Simulation summary

## HfTiTaPd [P4mm], (110) surface, 4.6 Å film
mBEEF results
remark: doubtful: it includes the strain energy of another functional's geometry
surface energy per unit area: 1.86 J m-2